Calculated properties

a-In–Ga–Zn–O with cation ratio In:Ga:Zn = 2:1:1, O atom (neighbours Ga at 1.94 Å (which has 5 O), Zn at 2.00 Å (5 O), In at 2.10 Å (5 O)), defect-free, quenched sample 1, 1 eV broadening, energy scale calibrated to ZnO's measured peak / r²SCAN with a full core hole (remark: not checked against measurements; a learned potential made the glass) / peak cross-section of the O K-edge absorption (1st of 3 peaks): 1.00 Mb / peak cross-section of the O K-edge absorption (2nd of 3 peaks): 0.75 Mb / peak cross-section of the O K-edge absorption (3rd of 3 peaks): 0.34 Mb
InGaZnO4 (amorphous, low density, 5.53 g/cm³), O atom (neighbours In at 2.07 Å (which has 6 O), In at 2.10 Å (5 O), In at 2.12 Å (5 O); 2.43 Å from the defect) at an O vacancy (charge +2; the missing O was bonded to 2 In, 1 Ga and 1 Zn; nearest metals Zn at 2.2 Å, In at 2.5 Å, In at 2.6 Å, Ga at 3.0 Å and Ga at 3.3 Å), 1 eV broadening, energy scale calibrated to ZnO's measured peak / r²SCAN with half a core hole (remark: not checked against measurements; a learned potential made the glass; includes a lasting rearrangement of the glass) / peak cross-section of the O K-edge absorption (1st of 3 peaks): 0.91 Mb / peak cross-section of the O K-edge absorption (2nd of 3 peaks): 1.02 Mb / peak cross-section of the O K-edge absorption (3rd of 3 peaks): 0.35 Mb
amorphous Ga2O3, O atom (neighbours Ga at 1.82 Å (which has 5 O), Ga at 1.84 Å (4 O), Ga at 1.89 Å (4 O); 3.07 Å from the defect) at an O vacancy (charge +2; the missing O was bonded to 3 Ga; nearest metals Ga at 2.2 Å, Ga at 2.4 Å, Ga at 2.7 Å, Ga at 3.4 Å and Ga at 3.5 Å), 1 eV broadening, energy scale calibrated to ZnO's measured peak / r²SCAN with a full core hole (remark: not checked against measurements; a learned potential made the glass) / peak cross-section of the O K-edge absorption (1st of 2 peaks): 1.13 Mb / peak cross-section of the O K-edge absorption (2nd of 2 peaks): 1.08 Mb
amorphous indium-zinc oxide (1:1 In:Zn), O atom (neighbours Zn at 1.92 Å (which has 4 O), Zn at 2.09 Å (4 O), In at 2.25 Å (6 O), In at 2.36 Å (6 O)), defect-free, quenched sample 1, 1 eV broadening, energy scale calibrated to ZnO's measured peak / r²SCAN with a full core hole (remark: not checked against measurements; a learned potential made the glass) / peak cross-section of the O K-edge absorption (1st of 3 peaks): 1.07 Mb / peak cross-section of the O K-edge absorption (2nd of 3 peaks): 0.67 Mb / peak cross-section of the O K-edge absorption (3rd of 3 peaks): 0.40 Mb
a-In–Ga–Zn–O with cation ratio In:Ga:Zn = 1:3:2, O atom (neighbours Ga at 1.78 Å (which has 4 O), Zn at 1.87 Å (4 O), Zn at 1.96 Å (4 O)), defect-free, quenched sample 3, 1 eV broadening, energy scale calibrated to ZnO's measured peak / LAK with a full core hole on r²SCAN geometries (remark: not checked against measurements; a learned potential made the glass) / peak cross-section of the O K-edge absorption (1st of 3 peaks): 0.76 Mb / peak cross-section of the O K-edge absorption (2nd of 3 peaks): 1.02 Mb / peak cross-section of the O K-edge absorption (3rd of 3 peaks): 0.62 Mb
amorphous In-Ga-Zn oxide (In:Ga:Zn = 1:2:1), O atom (neighbours Ga at 1.88 Å (which has 4 O), Zn at 1.92 Å (4 O), Zn at 1.95 Å (4 O)), defect-free, quenched sample 4, 1 eV broadening, energy scale calibrated to ZnO's measured peak / LAK with a full core hole on r²SCAN geometries (remark: not checked against measurements; a learned potential made the glass) / peak cross-section of the O K-edge absorption (1st of 2 peaks): 1.13 Mb / peak cross-section of the O K-edge absorption (2nd of 2 peaks): 0.63 Mb
a-In–Ga–Zn–O with cation ratio In:Ga:Zn = 1:1:2, O atom (neighbours Zn at 1.96 Å (which has 4 O), In at 2.05 Å (4 O), In at 2.14 Å (5 O); 2.45 Å from the defect) at an O vacancy (charge +2; the missing O was bonded to 2 In and 1 Ga; nearest metals In at 2.2 Å, Ga at 2.5 Å, In at 2.5 Å, Zn at 3.4 Å and In at 3.9 Å), 1 eV broadening, energy scale calibrated to ZnO's measured peak / r²SCAN with a full core hole (remark: not checked against measurements; a learned potential made the glass; includes a lasting rearrangement of the glass) / peak cross-section of the O K-edge absorption (1st of 2 peaks): 0.76 Mb / peak cross-section of the O K-edge absorption (2nd of 2 peaks): 0.90 Mb
amorphous In-Ga oxide (In:Ga = 1:1), O atom (neighbours Ga at 1.86 Å (which has 5 O), In at 2.05 Å (5 O), In at 2.24 Å (6 O)), defect-free, quenched sample 3, 1 eV broadening, energy scale calibrated to ZnO's measured peak / LAK with a full core hole on r²SCAN geometries (remark: not checked against measurements; a learned potential made the glass) / peak cross-section of the O K-edge absorption (1st of 4 peaks): 0.80 Mb / peak cross-section of the O K-edge absorption (2nd of 4 peaks): 0.88 Mb / peak cross-section of the O K-edge absorption (3rd of 4 peaks): 0.89 Mb / peak cross-section of the O K-edge absorption (4th of 4 peaks): 0.44 Mb
a-In–Ga–Zn–O with cation ratio In:Ga:Zn = 1:1:4, O atom (neighbours Ga at 1.82 Å (which has 4 O), Zn at 1.95 Å (4 O), In at 2.16 Å (5 O)), defect-free, quenched sample 3, 1 eV broadening, energy scale calibrated to ZnO's measured peak / r²SCAN with half a core hole (remark: not checked against measurements; a learned potential made the glass) / peak cross-section of the O K-edge absorption (1st of 3 peaks): 1.38 Mb / peak cross-section of the O K-edge absorption (2nd of 3 peaks): 0.59 Mb / peak cross-section of the O K-edge absorption (3rd of 3 peaks): 0.45 Mb
a-In–Ga–Zn–O with cation ratio In:Ga:Zn = 5:1:3, O atom (neighbours Zn at 1.96 Å (which has 4 O), Zn at 2.09 Å (5 O), In at 2.16 Å (6 O), In at 2.18 Å (6 O)), defect-free, quenched sample 1, 1 eV broadening, energy scale calibrated to ZnO's measured peak / r²SCAN with half a core hole (remark: not checked against measurements; a learned potential made the glass) / peak cross-section of the O K-edge absorption (1st of 2 peaks): 1.08 Mb / peak cross-section of the O K-edge absorption (2nd of 2 peaks): 1.14 Mb
amorphous In-Ga-Zn oxide (In:Ga:Zn = 3:1:1), O atom (neighbours Zn at 1.98 Å (which has 5 O), Zn at 2.05 Å (5 O), In at 2.08 Å (5 O), In at 2.46 Å (6 O)), defect-free, quenched sample 1, 1 eV broadening, energy scale calibrated to ZnO's measured peak / r²SCAN with a full core hole (remark: not checked against measurements; a learned potential made the glass) / peak cross-section of the O K-edge absorption (1st of 3 peaks): 1.04 Mb / peak cross-section of the O K-edge absorption (2nd of 3 peaks): 0.58 Mb / peak cross-section of the O K-edge absorption (3rd of 3 peaks): 0.41 Mb
amorphous indium-gallium oxide (3:1 In:Ga), O atom (neighbours Ga at 1.88 Å (which has 4 O), Ga at 1.94 Å (5 O), In at 2.12 Å (5 O); 2.93 Å from the defect) at an O vacancy (charge 0; the missing O was bonded to 3 In and 1 Ga; nearest metals Ga at 1.6 Å, In at 1.9 Å, In at 2.4 Å, In at 2.5 Å and In at 3.7 Å), 1 eV broadening, energy scale calibrated to ZnO's measured peak / r²SCAN with a full core hole (remark: not checked against measurements; a learned potential made the glass) / peak cross-section of the O K-edge absorption (1st of 5 peaks): 0.82 Mb / peak cross-section of the O K-edge absorption (2nd of 5 peaks): 0.76 Mb / peak cross-section of the O K-edge absorption (3rd of 5 peaks): 0.70 Mb / peak cross-section of the O K-edge absorption (4th of 5 peaks): 0.63 Mb / peak cross-section of the O K-edge absorption (5th of 5 peaks): 0.67 Mb